Calculated properties

Calculations on BiAu2La2 (P4/mbm) with DFT (PBE) yield a density of 10.46 g/cm³, a formation energy ΔEcp relative to the most competing phases of 45 meV per atom, a cohesive energy Ec of 4.29 eV/atom and a DOS at the Fermi level of 0.51 per eV per atom.